First-principles data

Calculations on Ni solute at the Σ5(310)[001] STGB in fcc Cu (solute concentration at the boundary of 1 atom/0.81 nm²) with RPBE (remark: the same calculation in r2SCAN missed its lab check) yield a ΔE_seg for the most stable segregation site, bulk Cu substitutional reference (negative = attractive) of 0.00 eV. With r²SCAN, we obtain for Hf at the coincidence interface of Cu(111) with N-terminated TiN(111) (substituting for Cu 0.5 Å from the interface plane, one solute atom per 0.66 nm², matched at 4:3 surface cells, rotated by 30°, TiN strained by -2.4% and -2.4%) (remark: not checked against measurements; an idealized interface, with no sites tried inside the TiN; the two sides sheared, so it depends on the coverage) an E_seg vs. substitutional solute in bulk Cu (E_seg < 0: segregation favored) of -2.66 eV.